Computed values

formula & system & functional & remark & nearest-neighbor distance from the molecule's O to surface Ru [angstrom] & nearest-neighbor distance from the molecule's H to surface S [angstrom] & q_Bader of the adsorbed molecule [e] \\
\hline
clean (0001) facet of Ru & H2O adsorbed on a full inhibitor layer of diethyl sulfide (bound by Et2S → C2H5S* + C2H5*; 2.5 per nm²), cell footprint 1.57 nm² & r²SCAN+rVV10 & the reference surface relaxed to a lower form & 2.30 & 2.44 & -0.01 \\